First-principles data

Ir₃FeZr₂ (R3̄m) by r²SCAN+SOC => Ir orbital magnetic moment (spin quantization axis along [0.50 1 −0.12]) 0.023 μB, m_L(Ir) with spins along the a direction 0.022 μB